We ran r2SCAN ΔSCF on r2SCAN+rVV10 geometries on a C atom (bonded to O and 2 C; one of 2 alike) of intact adsorbed acetylacetone (enol) on F/a-HfO2 at 6.7 F atoms nm⁻² (areal coverage of 0.84 per square nanometer) (remark: its lab check passed, but had no case like this; one small patch, and a learned potential made the glass; the surface is metastable, as it has a lower form; less sure, as electrons probably drifted into a level that the hole pulls down) and found that its C 1s binding energy (referenced to the vacuum level of the adsorbate-free surface, calibrated to one measured line) is 293.61 eV.

We ran PBEsol ΔSCF on r2SCAN+rVV10 geometries on a C atom (bonded to 3 H and Al) of intact adsorbed AlMe2Cl on AlN(0001) surface with three F atoms per four surface Al atoms (areal coverage of 1.00 per square nanometer) (remark: its lab check passed, but had no case like this; the slab has an unscreened polarization field; the slab's own field lowers the top's lines by roughly 0.55 eV against the substrate's; at best metastable, as a reacted form is lower; a bond of the surface opens) and found that its C 1s binding energy (referenced to the vacuum level of the adsorbate-free surface, calibrated to one measured line) is 289.69 eV.

When a C atom (in CH3; bonded to 3 H, and to C of the surface) of reacted AlMe3 (split into C2H6Al (on O) and C2H6 (with CH3 from the slab, with no bond to the surface)) on α-cristobalite SiO2(101) with 4.9 OCH3 per nm² (coverage 0.61 per nm²) is calculated with PBEsol ΔSCF on r2SCAN+rVV10 geometries (remark: its lab check passed, but had no case like this; other products may be lower), the C 1s binding energy (referenced to the vacuum level of the adsorbate-free surface, calibrated to one measured line) is 289.13 eV.

When a C atom (in C5O5W; bonded to O and W; C-O 1.15 Å, C-W 2.04 Å; one of 4 alike) of the adsorbed product of the step W(CO)6 → W(CO)5* + CO on hydroxylated α-Al2O3(0001), with 15.3 bridging OH per nm² (coverage 0.73 per nm²) is calculated with r2SCAN ΔSCF on r2SCAN+rVV10 geometries (remark: its lab check passed, but had no case like this; the product may have lower forms), the C 1s binding energy (referenced to the vacuum level of the adsorbate-free surface, calibrated to one measured line) is 291.21 eV.

When a C atom (in CH3Al; bonded to 3 H and Al) of reacted AlMe3 (split into CH3Al (on N) and 2 × CH3 (on Si)) on bare β-Si3N4 (10-10) surface (areal coverage of 0.76 per square nanometer) is calculated with HSE06 ΔSCF on r2SCAN+rVV10 geometries (remark: its lab check passed, but had no case like this; other products may be lower), the C 1s binding energy (referenced to the vacuum level of the adsorbate-free surface, calibrated to one measured line) is 289.83 eV.

When a C atom (in CO; bonded to O, and to 3 Pt of the surface) of the adsorbed product of the step Ni(CO)4 → Ni(CO)3* + CO* on bare Pt(111) slab (areal coverage of 0.94 per square nanometer) is calculated with RPBE ΔSCF on r2SCAN+rVV10 geometries (remark: its lab check passed, but had no case like this; the program warned about the relaxation's electronic state; the product may have lower forms), the C 1s binding energy (referenced to the Fermi level, calibrated to one measured line) is 285.71 eV.

We ran PBEsol ΔSCF on r2SCAN+rVV10 geometries on a C atom (bonded to H and 2 C; one of 3 alike) of intact adsorbed ZrCp(NMe2)3 on OH-terminated m-ZrO2(-111) (4.5 bridging OH nm⁻²) (areal coverage of 0.75 per square nanometer) (remark: its lab check passed, but had no case like this; partly dissociated, with a bond stretched by over 18%; a bond of the surface opens) and found that its C 1s binding energy (referenced to the vacuum level of the adsorbate-free surface, calibrated to one measured line) is 288.35 eV.

When a C atom (in C13H17HfO; bonded to 3 H and C; one of 2 alike) of reacted Hf(MeCp)2Me(OMe) (split into C13H17ClHfO (with Cl from the slab, with no bond to the surface) and CH3 (on Si)) on Si(100)-(2×1), with one Cl on each dimer atom (coverage 0.42 per nm²) is calculated with r2SCAN ΔSCF on r2SCAN+rVV10 geometries (remark: its lab check passed, but had no case like this; other products may be lower), the C 1s binding energy (referenced to the vacuum level of the adsorbate-free surface, calibrated to one measured line) is 289.90 eV.

We ran PBEsol ΔSCF on r2SCAN+rVV10 geometries on a C atom (in C2H6N; bonded to 3 H and N; one of 2 alike) of the adsorbed product of the step SiMe3(NMe2) → SiMe3* + NMe2* on O(2×1)/W(110) with threefold-hollow adsorption at θ_O = 0.5 (areal coverage of 0.88 per square nanometer) (remark: its lab check passed, but had no case like this; the product may have lower forms) and found that its C 1s binding energy (referenced to the Fermi level, calibrated to one measured line) is 285.16 eV.

We ran HSE06 ΔSCF on r2SCAN+rVV10 geometries on a C atom (in C5HF6O2, which has no bond to the surface; bonded to O and 2 C; one of 2 alike) of reacted hexafluoroacetylacetone (enol) (split into C5HF6O2 (with no bond to the surface) and H (on N)) on GaN(0001) with 75% NH2 and 25% NH3 on the top-layer Ga sites (areal coverage of 0.95 per square nanometer) (remark: its lab check passed, but had no case like this; the slab has an unscreened polarization field; the slab's own field lowers the top's lines by roughly 0.2 eV against the substrate's; other products may be lower) and found that its C 1s binding energy (referenced to the vacuum level of the adsorbate-free surface, calibrated to one measured line) is 291.28 eV.

When a C atom (bonded to 3 H and C; C-C 1.49 Å) of intact adsorbed acetylacetone (enol) on clean diamond(100) in the symmetric-dimer (2×1) structure (areal coverage of 0.99 per square nanometer) is calculated with PBEsol ΔSCF on r2SCAN+rVV10 geometries (remark: at best metastable, as a reacted form is lower), the C 1s binding energy (referenced to the vacuum level of the adsorbate-free surface, calibrated to one measured line) is 290.35 eV and the C 1s core-level shift with respect to the substrate line is -0.71 eV.

We ran PBEsol ΔSCF on r2SCAN+rVV10 geometries on a C atom (bonded to 4 C; C-C 1.52 to 1.55 Å) of intact adsorbed 2,2,6,6-tetramethyl-3,5-heptanedione (enol) on bare Ru(0001) slab (areal coverage of 0.63 per square nanometer) (remark: its lab check passed, but had no case like this) and found that its C 1s binding energy (referenced to the Fermi level, calibrated to one measured line) is 284.95 eV.